Calculated properties

We ran DFT-r2SCAN on Ca4 O1 P1 Sb1 [I4mm] and found that its effective mass of electrons is 0.28 m_e.